Relaxed structures from a DFT study of the etch step (*O)2SiF2 + F(g) → (*O)SiF3 + *O• (F• breaking the Si-O back bond, from the Si side; once the site has reacted with 1 HF) on amorphous SiO2 with 4.1 F per nm²

They can include metastable forms and reference structures, such as a clean host or a free molecule. Learned potentials proposed many of the starting structures, and made any amorphous part.

A slab (F8H7O54Si29, net moment 1 μB), relaxed in r2SCAN+rVV10 with the first 34 atoms held:
98
Lattice="12.0481 0 0 -0.1842 12.0409 0 0 0 25" pbc="T T F"
H 6.495 8.504 6
H 1.397 2.37 6.221
H 5.891 4.253 6.189
H 11.44 11.547 6.235
O 0.269 11.591 6.618
O 0.771 2.226 6.933
O 8.161 3.645 7.092
H 10.633 4.226 7.212
Si 6.606 3.958 7.436
Si 6.571 8.685 7.449
Si 0.771 0.764 7.654
O 7.192 10.182 7.744
H 2.94 4.14 7.884
Si 9.444 3.98 8.027
O 5.941 2.668 8.148
O 7.549 7.546 8.092
O 5.076 8.57 8.086
O 2.237 0.405 8.21
O 6.488 5.182 8.481
O 9.145 0.083 8.704
O 11.695 0.874 8.784
O 9.067 5.368 8.81
O 3.884 10.753 8.875
O 9.703 2.679 8.951
Si 7.654 6.183 8.968
Si 7.948 10.878 9.001
Si 3.326 0.06 9.347
Si 10.2 1.178 9.301
Si 4.285 9.267 9.312
O 8.806 9.659 9.647
O 2.968 8.441 9.835
O 6.863 11.426 10.101
O 5.329 9.28 10.562
O 2.308 11.819 10.685
Si 2.953 4.269 9.351
O 2.977 5.867 9.497
Si 5.342 2.514 9.637
O 4.481 1.147 9.659
O 4.325 3.704 10.003
O 1.722 3.577 10.174
O 7.332 6.468 10.523
O 6.609 2.636 10.631
Si 2.859 7.023 10.588
O 10.257 1.055 10.905
Si 9.235 9.518 11.217
O 1.44 6.801 11.34
O 10.761 9.933 11.464
O 4.158 7.037 11.576
Si 1.279 3.252 11.716
Si 7.13 11.549 11.706
O 11.714 3.091 11.759
O 9.004 8.019 11.759
Si 7.537 2.541 11.947
O 9.03 3.172 11.858
Si 5 8.395 11.918
Si 10.369 2.228 12.028
Si 7.69 7.101 11.957
Si 2.03 0.276 12.143
O 8.279 10.495 12.083
O 7.793 0.966 12.176
O 2.025 1.898 12.228
O 0.338 11.807 12.315
O 6.435 7.973 12.522
O 1.693 4.533 12.647
Si 11.588 10.477 12.743
O 5.875 11.297 12.713
Si 1.204 6.076 12.776
O 4.049 9.244 12.905
O 8.019 5.952 13.032
O 0.557 9.272 13.126
O 6.72 3.168 13.191
O 11.718 6.11 13.332
O 2.769 11.578 13.256
O 10.385 1.557 13.477
O 1.986 7.067 13.816
O 10.615 10.973 13.937
F 4.284 2.787 13.964
Si 3.437 10.291 13.967
Si 1.227 8.428 14.333
Si 5.891 11.579 14.321
Si 5.789 2.633 14.383
Si 10.668 0.423 14.598
Si 8.442 5.785 14.571
O 6.092 1.09 14.706
F 8.819 4.284 14.83
Si 11.303 6.523 14.862
O 9.71 6.711 14.938
O 2.444 9.367 14.912
O 4.606 10.837 14.934
F 7.183 10.922 14.951
F -0.013 0.847 15.256
O 0.039 7.884 15.296
F 7.25 6.189 15.498
F 1.018 10.703 15.505
O 9.544 0.44 15.736
F 6.03 3.492 15.662
H 8.671 11.813 15.715
F 11.733 5.364 15.831

A slab (F8H7O54Si29, net moment 1 μB), relaxed in r2SCAN+rVV10 with the first 34 atoms held:
98
Lattice="12.0481 0 0 -0.1842 12.0409 0 0 0 25" pbc="T T F"
H 6.495 8.504 6
H 1.397 2.37 6.221
H 5.891 4.253 6.189
H 11.44 11.547 6.235
O 0.269 11.591 6.618
O 0.771 2.226 6.933
O 8.161 3.645 7.092
H 10.633 4.226 7.212
Si 6.606 3.958 7.436
Si 6.571 8.685 7.449
Si 0.771 0.764 7.654
O 7.192 10.182 7.744
H 2.94 4.14 7.884
Si 9.444 3.98 8.027
O 5.941 2.668 8.148
O 7.549 7.546 8.092
O 5.076 8.57 8.086
O 2.237 0.405 8.21
O 6.488 5.182 8.481
O 9.145 0.083 8.704
O 11.695 0.874 8.784
O 9.067 5.368 8.81
O 3.884 10.753 8.875
O 9.703 2.679 8.951
Si 7.654 6.183 8.968
Si 7.948 10.878 9.001
Si 3.326 0.06 9.347
Si 10.2 1.178 9.301
Si 4.285 9.267 9.312
O 8.806 9.659 9.647
O 2.968 8.441 9.835
O 6.863 11.426 10.101
O 5.329 9.28 10.562
O 2.308 11.819 10.685
Si 2.942 4.272 9.353
O 2.973 5.869 9.503
Si 5.338 2.517 9.637
O 4.482 1.147 9.659
O 4.31 3.699 10.006
O 1.706 3.586 10.178
O 7.355 6.483 10.525
O 6.597 2.67 10.637
Si 2.868 7.026 10.596
O 10.25 1.043 10.904
Si 9.287 9.537 11.194
O 1.456 6.8 11.361
O 10.841 9.895 11.377
O 4.167 7.045 11.577
Si 1.271 3.256 11.72
Si 7.163 11.54 11.709
O 11.707 3.077 11.779
O 9.008 8.062 11.774
O 9.029 3.145 11.885
Si 4.998 8.41 11.928
Si 10.366 2.205 12.035
Si 7.515 2.557 11.961
Si 7.702 7.13 11.957
O 8.427 10.605 12.042
Si 2.05 0.281 12.147
O 7.709 0.983 12.192
O 2.027 1.906 12.23
O 0.356 11.803 12.328
O 6.436 7.979 12.522
O 1.685 4.528 12.661
Si 11.636 10.431 12.676
Si 1.232 6.082 12.801
O 6.001 11.106 12.752
O 4.036 9.248 12.915
O 8.06 5.98 13.025
O 0.605 9.245 13.082
O 6.749 3.266 13.191
O 2.783 11.601 13.266
O 11.748 6.129 13.366
O 10.418 1.492 13.473
F 4.591 1.965 13.84
F 4.564 4.5 13.793
O 2.029 7.065 13.839
O 10.628 10.859 13.874
Si 3.436 10.306 13.988
Si 5.451 3.251 14.118
Si 1.292 8.449 14.323
Si 6.12 11.119 14.388
Si 10.504 0.27 14.522
Si 8.537 5.751 14.535
F 9.041 4.27 14.699
F 7.115 9.986 14.819
Si 11.336 6.581 14.885
O 2.374 9.489 14.92
O 4.637 10.82 14.94
O 6.75 0.523 15.03
O 9.736 6.744 14.954
O 0.075 7.948 15.285
O 9.122 0.105 15.353
F 11.686 0.627 15.504
F 7.325 5.957 15.504
F 5.84 3.308 15.626
H 8.768 0.853 15.842
F 11.77 5.447 15.885

A slab (F8H7O54Si29, net moment 1 μB), relaxed in r2SCAN+rVV10 with the first 34 atoms held:
98
Lattice="12.0481 0 0 -0.1842 12.0409 0 0 0 25" pbc="T T F"
H 6.495 8.504 6
H 1.397 2.37 6.221
H 5.891 4.253 6.189
H 11.44 11.547 6.236
O 0.269 11.59 6.618
O 0.771 2.226 6.933
O 8.161 3.645 7.092
H 10.634 4.226 7.212
Si 6.606 3.958 7.436
Si 6.571 8.685 7.449
Si 0.771 0.764 7.654
O 7.192 10.182 7.744
H 2.94 4.14 7.884
Si 9.444 3.98 8.027
O 5.941 2.668 8.148
O 7.549 7.546 8.092
O 5.076 8.57 8.086
O 2.237 0.405 8.21
O 6.488 5.182 8.481
O 9.145 0.083 8.704
O 11.695 0.874 8.784
O 9.067 5.368 8.81
O 3.884 10.753 8.875
O 9.703 2.679 8.951
Si 7.654 6.183 8.968
Si 7.948 10.878 9
Si 3.326 0.06 9.346
Si 10.2 1.178 9.301
Si 4.285 9.267 9.312
O 8.806 9.659 9.647
O 2.968 8.441 9.835
O 6.863 11.426 10.101
O 5.329 9.28 10.562
O 2.308 11.819 10.685
Si 2.956 4.272 9.348
O 2.967 5.869 9.485
Si 5.336 2.517 9.636
O 4.475 1.153 9.659
O 4.335 3.72 9.992
O 1.741 3.564 10.184
O 7.345 6.47 10.525
O 6.601 2.631 10.638
Si 2.864 7.02 10.585
O 10.264 1.03 10.904
Si 9.226 9.533 11.217
O 1.453 6.783 11.349
O 10.762 9.929 11.434
O 4.167 7.029 11.562
Si 1.31 3.235 11.726
Si 7.124 11.572 11.707
O 11.748 3.055 11.773
O 8.997 8.042 11.766
Si 7.581 2.57 11.916
O 9.097 3.146 11.863
Si 4.995 8.394 11.92
Si 10.417 2.179 12.046
Si 7.692 7.111 11.961
Si 2.039 0.255 12.149
O 8.286 10.529 12.083
O 7.769 0.994 12.201
O 2.036 1.875 12.244
O 0.35 11.773 12.307
O 6.43 7.973 12.524
O 1.718 4.514 12.661
Si 11.606 10.431 12.711
O 5.844 11.315 12.679
Si 1.228 6.059 12.785
O 4.029 9.223 12.908
F 4.435 3.073 13.034
O 8.06 5.985 13.04
O 6.862 3.442 13.105
O 0.566 9.224 13.091
O 11.743 6.087 13.345
O 2.785 11.572 13.263
O 10.438 1.49 13.49
O 2.017 7.046 13.824
O 10.663 10.906 13.941
Si 3.413 10.255 13.988
Si 1.26 8.414 14.321
Si 5.744 11.738 14.25
O 5.608 1.251 14.464
Si 4.651 2.531 14.497
Si 10.8 0.363 14.599
Si 8.475 5.732 14.564
F 8.858 4.217 14.735
Si 11.338 6.505 14.877
O 2.352 9.447 14.919
O 4.617 10.809 14.919
F 3.242 2.129 15.049
O 9.742 6.641 14.982
F 7.127 11.45 14.958
F 0.199 0.7 15.131
O 0.054 7.888 15.281
F 5.221 3.65 15.418
F 7.288 6.069 15.524
H 8.916 0.092 15.762
F 11.819 5.367 15.848
O 9.815 0.418 15.856

A slab (F8H7O54Si29, net moment 1 μB), relaxed in r2SCAN+rVV10 with the first 34 atoms held:
98
Lattice="12.0481 0 0 -0.1842 12.0409 0 0 0 25" pbc="T T F"
H 6.495 8.504 6
H 1.397 2.37 6.221
H 5.891 4.253 6.189
H 11.44 11.547 6.235
O 0.269 11.591 6.618
O 0.771 2.226 6.933
O 8.161 3.645 7.092
H 10.633 4.226 7.212
Si 6.606 3.958 7.436
Si 6.571 8.685 7.449
Si 0.771 0.764 7.654
O 7.192 10.182 7.744
H 2.94 4.14 7.884
Si 9.444 3.98 8.027
O 5.941 2.668 8.148
O 7.549 7.546 8.092
O 5.076 8.57 8.086
O 2.237 0.405 8.21
O 6.488 5.182 8.481
O 9.145 0.083 8.704
O 11.695 0.874 8.784
O 9.067 5.368 8.81
O 3.884 10.753 8.875
O 9.703 2.679 8.951
Si 7.654 6.183 8.968
Si 7.948 10.878 9.001
Si 3.326 0.06 9.347
Si 10.2 1.178 9.301
Si 4.285 9.267 9.312
O 8.806 9.659 9.647
O 2.968 8.441 9.835
O 6.863 11.426 10.101
O 5.329 9.28 10.562
O 2.308 11.819 10.685
Si 2.942 4.272 9.353
O 2.974 5.869 9.502
Si 5.338 2.517 9.637
O 4.482 1.147 9.658
O 4.31 3.699 10.006
O 1.705 3.586 10.178
O 7.355 6.482 10.525
O 6.598 2.669 10.636
Si 2.868 7.026 10.596
O 10.249 1.043 10.904
Si 9.287 9.537 11.194
O 1.456 6.8 11.36
O 10.841 9.893 11.377
O 4.167 7.046 11.577
Si 1.271 3.256 11.72
Si 7.163 11.54 11.709
O 11.707 3.077 11.779
O 9.008 8.062 11.774
O 9.029 3.144 11.886
Si 4.997 8.411 11.927
Si 10.366 2.205 12.035
Si 7.515 2.556 11.961
Si 7.701 7.13 11.957
O 8.427 10.606 12.042
Si 2.05 0.281 12.147
O 7.708 0.983 12.192
O 2.027 1.906 12.23
O 0.355 11.803 12.328
O 6.436 7.98 12.522
O 1.685 4.528 12.66
Si 11.636 10.431 12.676
Si 1.232 6.083 12.8
O 6.001 11.106 12.752
O 4.035 9.248 12.915
O 8.057 5.982 13.028
O 0.605 9.246 13.083
O 6.747 3.265 13.189
O 2.783 11.601 13.267
O 11.748 6.13 13.365
O 10.418 1.491 13.474
F 4.591 1.962 13.843
F 4.56 4.497 13.787
O 2.03 7.065 13.838
O 10.629 10.859 13.874
Si 3.436 10.306 13.988
Si 5.449 3.251 14.116
Si 1.293 8.449 14.323
Si 6.121 11.118 14.388
Si 10.502 0.27 14.523
Si 8.534 5.756 14.538
F 9.033 4.272 14.704
F 7.114 9.983 14.818
Si 11.337 6.581 14.884
O 2.375 9.488 14.92
O 4.638 10.82 14.939
O 6.751 0.521 15.032
O 9.738 6.745 14.953
O 0.076 7.947 15.286
O 9.119 0.103 15.35
F 11.681 0.628 15.508
F 7.325 5.968 15.508
F 5.838 3.313 15.625
H 8.766 0.847 15.847
F 11.77 5.445 15.882
